Calculated properties

Task: estimate the r2SCAN result for a neutral Ba vacancy in Ba2Pt2In (C2/c).
Answer: change of the net moment by a vacancy 0.00 μB